Simulation summary

compound; symmetry; experiment; theory; remark; Sm spin moment [Bohr magnetons]
α-Sm; R-3m; ordered moment = 0.1 μB (rhombohedral, for Sm); vdW-DF-cx; 4f moments left out; 0.00